B substituting for N (site 1 of 2) in Ti8CN3 (space group P-4m2) (1 in 6) was studied in r2SCAN, where its density of states within about 0.4 eV of the Fermi energy equals 0.565 states/eV per atom.

Within PBEsol, intermetallic YGa6Al (space group P4/mmm, No. 123) is found to have a density of states within about 0.4 eV of the Fermi energy of 0.384 states/eV per atom.

Within r2SCAN, a Pb_{In} center in wolframite-type indium orthovanadate (site fraction 1/4) is found to have an energy of substitution of 2.31 eV.

A neutral Sb vacancy (site 3 of 3) in InAl3PSb3 (space group Pmm2) (32-atom cell) was studied in PBEsol (remark: doubtful), where its total magnetization of the cell equals 0.408 Bohr magnetons and its max. atomic spin moment ms equals 0.026 Bohr magnetons.

Within rev-vdW-DF2, copper metastannate (CuSnO3) (space group Pmma, No. 51) is found to have a density of states within about 0.4 eV of the Fermi energy of 0.455 states/eV per atom, a spin polarization near the Fermi level of -52.12 % and a max. atomic spin moment ms of 0.581 Bohr magnetons.

Within HSE06, SiC3N4 (space group Pm) is found to have an average distance from C to its 4 nearest neighbors of 1.533 angstrom and an average distance from Si to its 4 nearest neighbors of 1.725 angstrom.

the intermetallic RuCoNi (100) surface (space group C2/m, No. 12) (t_film = 20.9 Å) was studied in HSE06, where its density of states within about 0.2 eV of the Fermi energy equals 0.346 states/eV per atom, its spin polarization near the Fermi level equals -15.85 % and its max. atomic spin moment ms equals 2.164 Bohr magnetons.

Within r2SCAN+SOC, a Mo_{Ti} center in C1 Ge1 Ti2 (space group R-3m, No. 166) (site fraction 1/14) is found to have a density of states within about 0.4 eV of the Fermi energy of 0.527 states/eV per atom.

A F_{C} center in silver tetracyanoborate (AgBC4N4) (space group P-43m, No. 215) (site fraction 1/12) was studied in r2SCAN, where its total magnetization of the cell equals 1 Bohr magnetons.

Within r2SCAN, a neutral V_{F} center in sodium acid fluoride (NaHF2) (space group Pnnm, No. 58) (supercell size: 32 atoms) is found to have a total magnetization of the cell of 1 Bohr magnetons and a max. atomic spin moment ms of 0.253 Bohr magnetons.

P2 Sb12 Se14 Te7 (space group P1, No. 1) (two dopants in close proximity) was studied in r2SCAN+D3(BJ), where its pair interaction energy (negative = attractive) equals 0.059 eV.

A neutral Al-on-Si antisite in LaAl2Si2 (space group P-3m1) (45-atom cell) was studied in r2SCAN, where its mean outward NN displacement Δr around the defect equals 0.029 angstrom and its greatest distance moved by any host atom equals 0.036 angstrom.